[HSE12s] H3 Hg1 K1 (space group Pm-3m): D(E) averaged from about 0.2 eV below to about 0.2 eV above E_F = 0.101 states/eV per atom
[DFT (PBEsol)] Mn2 Pb3 Sn1 (space group Fmm2), biaxially strained by +2.4% in the (001) plane, cell otherwise fixed: D(E) averaged from about 0.2 eV below to about 0.2 eV above E_F = 0.869 states/eV per atom, spin polarization near the Fermi level = -34.95 %, largest on-site spin moment = 3.351 Bohr magnetons, mean in-plane stress (negative in compression) = 2.379 GPa
[hybrid DFT (HSE06)] Ge3 Nb2 Zr2 (space group C2/m), +2.25% equibiaxial strain in (001): D(E) averaged from about 0.2 eV below to about 0.2 eV above E_F = 0.333 states/eV per atom, E(ε) − E(0) = 13.91 meV per atom, mean in-plane stress (negative in compression) = 5.204 GPa
[DFT (r2SCAN)] Co3 Fe1 Pt1 (space group P2_1/m), +1.5% equibiaxial strain in (001): D(E) averaged from about 0.2 eV below to about 0.2 eV above E_F = 0.724 states/eV per atom, spin polarization near the Fermi level = -57.77 %, largest on-site spin moment = 2.999 Bohr magnetons